Calculated properties

* niobium diselenide [#166]: PBEsol+DMFT largest lasting moment of a d shell in the paramagnet 0.170 μB, largest instantaneous moment of a d shell 1.707 μB, mass enhancement of the quasiparticles 1.128
* hafnium titanium germanide HfTiGe4 [#38]: PBEsol+DMFT largest lasting moment of a d shell in the paramagnet 0.068 μB, largest instantaneous moment of a d shell 1.628 μB, mass enhancement of the quasiparticles 1.070
* niobium vanadium telluride NbVTe4 [#164], 4/4 SL: PBEsol+DMFT largest lasting moment of a d shell in the paramagnet 1.086 μB, largest instantaneous moment of a d shell 2.172 μB, mass enhancement of the quasiparticles 1.690
* Y2Co3Ru3Ni4 intermetallic [#191], 2/2 SL: PBEsol+DMFT largest lasting moment of a d shell in the paramagnet 0.789 μB, largest instantaneous moment of a d shell 1.611 μB, mass enhancement of the quasiparticles 1.944
* rutile-type ruthenium dioxide: PBEsol+DMFT largest lasting moment of a d shell in the paramagnet 0.678 μB, largest instantaneous moment of a d shell 1.669 μB, mass enhancement of the quasiparticles 1.692
* Mn2CoIrPt4 intermetallic [#123], 1/1 SL: PBEsol+DMFT largest lasting moment of a d shell in the paramagnet 3.607 μB, largest instantaneous moment of a d shell 3.773 μB
* hafnium titanium bromide HfTiBr6 [#162]: PBEsol+DMFT largest lasting moment of a d shell in the paramagnet 1.558 μB, largest instantaneous moment of a d shell 1.902 μB
* IrCo2Ni2 intermetallic [#83], 1/1 SL: PBEsol+DMFT largest lasting moment of a d shell in the paramagnet 0.734 μB, largest instantaneous moment of a d shell 1.616 μB, mass enhancement of the quasiparticles 1.911
* MnOF2 [#123]: PBEsol+DMFT largest lasting moment of a d shell in the paramagnet 2.780 μB, largest instantaneous moment of a d shell 2.946 μB
* nickel dioxide, two-dimensional crystal, bilayer, 0° twist, O over deeper-lying O: PBEsol+DMFT largest lasting moment of a d shell in the paramagnet 0.000 μB, largest instantaneous moment of a d shell 1.190 μB
* dinickel boride [#194]: PBEsol+DMFT largest lasting moment of a d shell in the paramagnet 0.065 μB, largest instantaneous moment of a d shell 1.041 μB, mass enhancement of the quasiparticles 1.291
* zirconium nickel silicide ZrNi2Si2 [#139]: PBEsol+DMFT largest lasting moment of a d shell in the paramagnet 0.057 μB, largest instantaneous moment of a d shell 0.966 μB, mass enhancement of the quasiparticles 1.144
* MoPt3 intermetallic [#221]: PBEsol+DMFT largest lasting moment of a d shell in the paramagnet 0.781 μB, largest instantaneous moment of a d shell 1.971 μB, mass enhancement of the quasiparticles 1.366
* Mn2Mo2VTaGe2 [#115], 2/2 SL: PBEsol+DMFT largest lasting moment of a d shell in the paramagnet 1.306 μB, largest instantaneous moment of a d shell 2.355 μB, mass enhancement of the quasiparticles 2.052
* IrNi3 intermetallic [#44]: PBEsol+DMFT largest lasting moment of a d shell in the paramagnet 0.270 μB, largest instantaneous moment of a d shell 1.060 μB, mass enhancement of the quasiparticles 1.702
* lanthanum zirconium cobalt silicide LaZrCo2Si2 [#164]: PBEsol+DMFT largest lasting moment of a d shell in the paramagnet 0.262 μB, largest instantaneous moment of a d shell 1.443 μB, mass enhancement of the quasiparticles 1.334
* CuNi intermetallic [#164], 2/2 SL: PBEsol+DMFT largest lasting moment of a d shell in the paramagnet 0.283 μB, largest instantaneous moment of a d shell 1.018 μB, mass enhancement of the quasiparticles 2.113
* sodium rhodium selenide NaRhSe2 [#166]: PBEsol+DMFT largest lasting moment of a d shell in the paramagnet 0.045 μB, largest instantaneous moment of a d shell 1.164 μB
* Co2NiPtCu6 intermetallic [#6]: PBEsol+DMFT largest lasting moment of a d shell in the paramagnet 1.076 μB, largest instantaneous moment of a d shell 1.686 μB, mass enhancement of the quasiparticles 2.674
* niobium monosulfide [#187]: PBEsol+DMFT largest lasting moment of a d shell in the paramagnet 0.114 μB, largest instantaneous moment of a d shell 1.718 μB, mass enhancement of the quasiparticles 1.117
* Ti2Co4IrPt intermetallic [#123], 1/1 SL: PBEsol+DMFT largest lasting moment of a d shell in the paramagnet 0.292 μB, largest instantaneous moment of a d shell 1.597 μB, mass enhancement of the quasiparticles 1.470
* Ti3Ag [Pm-3n]: PBEsol+DMFT largest lasting moment of a d shell in the paramagnet 0.281 μB, largest instantaneous moment of a d shell 1.689 μB, mass enhancement of the quasiparticles 1.277
* Co3Pt intermetallic [#59]: PBEsol+DMFT largest lasting moment of a d shell in the paramagnet 0.893 μB, largest instantaneous moment of a d shell 1.668 μB, mass enhancement of the quasiparticles 2.268
* TaNbFe4Pt2 intermetallic [#123], 1/1 SL: PBEsol+DMFT largest lasting moment of a d shell in the paramagnet 0.804 μB, largest instantaneous moment of a d shell 1.929 μB, mass enhancement of the quasiparticles 1.990
* YZrNi2Al intermetallic [#44]: PBEsol+DMFT largest lasting moment of a d shell in the paramagnet 0.057 μB, largest instantaneous moment of a d shell 1.016 μB, mass enhancement of the quasiparticles 1.091
* WV4Al intermetallic [#216]: PBEsol+DMFT largest lasting moment of a d shell in the paramagnet 0.285 μB, largest instantaneous moment of a d shell 1.864 μB, mass enhancement of the quasiparticles 1.236
* CoAgCu4 intermetallic [#12], 2/2 SL: PBEsol+DMFT largest lasting moment of a d shell in the paramagnet 1.102 μB, largest instantaneous moment of a d shell 1.651 μB, mass enhancement of the quasiparticles 2.701
* titanium monoboride [#62]: PBEsol+DMFT largest lasting moment of a d shell in the paramagnet 0.116 μB, largest instantaneous moment of a d shell 1.576 μB, mass enhancement of the quasiparticles 1.145
* titanium cobalt antimonide Ti2CoSb [#11]: PBEsol+DMFT largest lasting moment of a d shell in the paramagnet 0.148 μB, largest instantaneous moment of a d shell 1.644 μB, mass enhancement of the quasiparticles 1.242
* Fe2CoPt2Ni intermetallic [#99]: PBEsol+DMFT largest lasting moment of a d shell in the paramagnet 2.499 μB, largest instantaneous moment of a d shell 2.767 μB
* Ru2ZrSiGe [#123], 1/1 SL: PBEsol+DMFT largest lasting moment of a d shell in the paramagnet 0.045 μB, largest instantaneous moment of a d shell 1.432 μB, mass enhancement of the quasiparticles 1.075
* molybdenum boride Mo2B3 [#63]: PBEsol+DMFT largest lasting moment of a d shell in the paramagnet 0.125 μB, largest instantaneous moment of a d shell 1.728 μB, mass enhancement of the quasiparticles 1.089